Computed values

## Ca5MgIr2O12 (P1)
HSE06 hybrid DFT results
largest single-site spin moment (m_max): 1.745 μ_B